Computed values

| crystal | case | theory | remark | result |
|---|---|---|---|---|
| Al-doped anatase TiO2 with 2 Al substituting for Ti and 1 oxygen vacancy per 8 formula units | lowest arrangement found, (101) film at -2% biaxial strain, space group P1 | DFT-LDA | not checked against measurements; the anatase cell is partly reconstructed; functionals give different space groups; for one orientation of the dopants | elastic strain energy relative to the stress-free state 11.2 meV per formula unit; mean of the two in-plane principal stresses (tension taken as positive) 1.5 GPa |
| rutile TiO2 codoped with 1 Al_Ti and 1 F_O per 8 f.u. | lowest arrangement found, (001) film at -2% biaxial strain, space group Cm | r²SCAN+rVV10 | not checked against measurements | elastic strain energy relative to the stress-free state 28.0 meV per formula unit; mean of the two in-plane principal stresses (tension taken as positive) -7.7 GPa |
| perovskite SrTiO3 | (110) film at -1% biaxial strain, space group Cm | GGA-PBEsol | not checked against measurements; its symmetry isn't settled | elastic strain energy relative to the stress-free state 9.4 meV per formula unit; mean of the two in-plane principal stresses (tension taken as positive) -2.9 GPa |
| perovskite cell of 8 SrTiO3 units with 4 of its strontium atoms replaced by barium | one quasi-random cell, (001) film clamped to the lattice of LaNiO3, space group P42mc | r²SCAN+rVV10 | not checked against measurements; functionals give different forms of the perovskite cell; for one orientation of the dopants | elastic strain energy relative to the stress-free state 125.4 meV per formula unit; mean of the two in-plane principal stresses (tension taken as positive) -8.8 GPa; applied in-plane strain ε∥ (biaxial, tensile > 0) -3.66 % |
| perovskite cell of 4 SrTiO3 units with 1 of its titanium atoms replaced by hafnium | (001) film at -2% biaxial strain, space group P4 | r²SCAN+rVV10 | not checked against measurements; for one orientation of the dopants | elastic strain energy relative to the stress-free state 25.9 meV per formula unit; mean of the two in-plane principal stresses (tension taken as positive) -4.9 GPa |
| perovskite compound CaHfO3 | (111) film at -2% biaxial strain, space group P21/c | GGA-PBEsol | not checked against measurements | elastic strain energy relative to the stress-free state 36.8 meV per formula unit; mean of the two in-plane principal stresses (tension taken as positive) -4.9 GPa |
| Ruddlesden-Popper form of Sr3Ti2O7 | (001) film at +1% biaxial strain, space group I4/mmm | DFT-LDA | not checked against measurements; its symmetry isn't settled | elastic strain energy relative to the stress-free state 31.0 meV per formula unit; mean of the two in-plane principal stresses (tension taken as positive) 3.2 GPa |
| rutile phase of TiO2 | (100) film strained 25% of the way to the lattice of RuO2, space group Pnnm | r²SCAN+rVV10 | not checked against measurements; its symmetry isn't settled | elastic strain energy relative to the stress-free state 6.9 meV per formula unit; mean of the two in-plane principal stresses (tension taken as positive) 2.4 GPa; in-plane strain imposed via the basal lattice parameter (positive = tensile) -0.64 %; in-plane strain εc imposed through lattice constant c (tensile > 0) 1.32 % |
| rutile phase of TiO2 | (100) film at +2% biaxial strain, space group Pnn2 | GGA-PBEsol | not checked against measurements | elastic strain energy relative to the stress-free state 22.7 meV per formula unit; mean of the two in-plane principal stresses (tension taken as positive) 5.5 GPa |
| perovskite SrTiO3 with 1 Sr replaced by La and 1 Ti by Al in a supercell of 4 formula units | lowest arrangement found, (111) film clamped to the lattice of SrRuO3, space group P1 | r²SCAN+rVV10 | not checked against measurements; for one orientation of the dopants | elastic strain energy relative to the stress-free state 18.2 meV per formula unit; mean of the two in-plane principal stresses (tension taken as positive) 4.3 GPa; applied in-plane strain ε∥ (biaxial, tensile > 0) 1.15 % |
| Ruddlesden-Popper Sr5Ti4O13 | (001) film at -0.5% biaxial strain, space group Ccce | GGA-PBEsol | not checked against measurements | elastic strain energy relative to the stress-free state 12.6 meV per formula unit; mean of the two in-plane principal stresses (tension taken as positive) -1.5 GPa |
| rutile TiO2 codoped with 1 Al_Ti and 1 F_O per 8 f.u. | lowest arrangement found, (110) film clamped to the lattice of IrO2, space group Cm | r²SCAN+rVV10 | not checked against measurements | elastic strain energy relative to the stress-free state 150.1 meV per formula unit; mean of the two in-plane principal stresses (tension taken as positive) 8.5 GPa; in-plane strain imposed via the basal lattice parameter (positive = tensile) -2.12 %; in-plane strain εc imposed through lattice constant c (tensile > 0) 7.39 % |
| perovskite compound SrTiO3 | (110) film clamped to the lattice of SrRuO3, space group Cc | r²SCAN+rVV10 | not checked against measurements; its symmetry isn't settled | elastic strain energy relative to the stress-free state 1.0 meV per formula unit; mean of the two in-plane principal stresses (tension taken as positive) 1.0 GPa; applied in-plane strain ε∥ (biaxial, tensile > 0) 0.32 % |
| rutile cell of 8 TiO2 formula units with 1 Ti replaced with Mg and 1 O atom removed | lowest arrangement found, (101) film clamped to the lattice of SnO2, space group P1 | DFT-LDA | not checked against measurements; for one orientation of the dopants | elastic strain energy relative to the stress-free state 95.0 meV per formula unit; mean of the two in-plane principal stresses (tension taken as positive) 10.1 GPa; in-plane strain imposed via the basal lattice parameter (positive = tensile) 3.50 %; in-plane strain εc imposed through lattice constant c (tensile > 0) 8.13 % |
| rutile phase of TiO2 | (001) film clamped to the lattice of MoO2, space group I-4 | r²SCAN+rVV10 | not checked against measurements | elastic strain energy relative to the stress-free state 168.7 meV per formula unit; mean of the two in-plane principal stresses (tension taken as positive) 10.9 GPa; applied in-plane strain ε∥ (biaxial, tensile > 0) 5.76 % |
| perovskite compound LaScO3 | (110) film at 0% biaxial strain, space group P-1 | GGA-PBEsol | not checked against measurements | elastic strain energy relative to the stress-free state 4.0 meV per formula unit; mean of the two in-plane principal stresses (tension taken as positive) -0.1 GPa |